Computed values

Within r2SCAN+rVV10, Cs$_2$CdNp$_2$S$_6$ (No. 12) is found to have an average volume of cesium atoms by Bader partitioning of 37.1 Å³, an average volume of cadmium atoms by Bader partitioning of 17.7 Å³, an average volume of neptunium atoms by Bader partitioning of 19.0 Å³ and an average volume of sulfur atoms by Bader partitioning of 31.8 Å³.
Within r2SCAN+rVV10, the 121Sb Mössbauer spectrum of Tl$_5$SbSe$_4$ (No. 12) is found to have a Sb isomer shift relative to InSb of -7.80 mm/s, a quadrupole coupling eQV_zz at the Sb site of 0.54 mm/s, a V$_{zz}$(Sb) of -1.23 ×10²¹ V/m² and a η of the EFG at Sb of 0.50.
Within r2SCAN+rVV10, C$_8$H$_8$Cl$_2$N$_4$ (No. 2) is found to have a rigidity modulus of 6.4 GPa, a modulus of elasticity in tension of 16.4 GPa, a Poisson's ratio ν of 0.29, a ρ of 1.69 g cm⁻³, a K of 12.6 GPa and a universal elastic anisotropy index of 2.0.
Within r2SCAN, La$_3$Rh$_2$In$_4$ (No. 174) is found to have an imaginary part of the dielectric constant due to interband transitions at 0.5 eV of 60, an imaginary part of the dielectric constant due to interband transitions at 0.75 eV of 39, an imaginary part of the dielectric constant due to interband transitions at 1 eV of 22, an imaginary part of the dielectric constant due to interband transitions at 1.25 eV of 24, an imaginary part of the dielectric constant due to interband transitions at 1.5 eV of 25 and an imaginary part of the dielectric constant due to interband transitions at 2 eV of 24.
Within r2SCAN, Li$_2$HfN$_2$ (No. 164) is found to have an energy above hull (E$_{hull}$) of 0.0 meV/atom, a crystal binding energy relative to isolated atoms of 5.18 eV per atom, a ρ of 7.41 g cm⁻³ and a heat of formation with spin-orbit effects included of -1.356 eV per atom.
Within r2SCAN+rVV10, Ca(H$_2$PO$_2$)$_2$ (No. 15) is found to have a V$_{zz}$(Ca) of 0.78 ×10²¹ V/m², a η of the EFG at Ca of 0.44, a magnitude of the Ca quadrupole coupling constant of 0.770 MHz, a highest-frequency Ca NQR line of 0.162 MHz, a V$_{zz}$(P) of 1.25 ×10²¹ V/m² and a η of the EFG at P of 0.46.
Sr$_2$CoRhO$_6$ (No. 12) was studied in r2SCAN+U, where its distance between the nearest cobalt and oxygen atoms equals 1.89 Å, its distance between the nearest rhodium and oxygen atoms equals 1.94 Å and its distance between the nearest strontium and oxygen atoms equals 2.55 Å.
SnNbTe2 (P-6m2) was studied in r2SCAN+rVV10, where its D(E$_F$) equals 0.58 per eV per atom.
YIr$_2$Ge$_2$ (No. 139) was studied in r2SCAN, where its average volume of yttrium atoms by Bader partitioning equals 15.2 Å³, its average volume of iridium atoms by Bader partitioning equals 20.7 Å³ and its average volume of germanium atoms by Bader partitioning equals 15.5 Å³.
Within r2SCAN+SOC, Cs$_2$SnICl$_3$ (No. 107) is found to have a spin splitting ΔE$_{VB}$ of 0.00 meV, an α (VB spin splitting) of 0.07 eV Å and an energy separation of the spin-split conduction bands of 0.00 meV.
Within r2SCAN, Ca$_2$NiSn$_3$ (No. 69) is found to have an imaginary part of the dielectric constant due to interband transitions at 0.5 eV of 39, an imaginary part of the dielectric constant due to interband transitions at 0.75 eV of 25, an imaginary part of the dielectric constant due to interband transitions at 1 eV of 11, an imaginary part of the dielectric constant due to interband transitions at 1.25 eV of 13, an imaginary part of the dielectric constant due to interband transitions at 1.5 eV of 15 and an imaginary part of the dielectric constant due to interband transitions at 2 eV of 16.
Within r2SCAN+rVV10, Cs$_2$Zn$_2$S$_3$ (No. 12) is found to have a distance between the nearest zinc and sulfur atoms of 2.27 Å and a distance between the nearest cesium and sulfur atoms of 3.31 Å.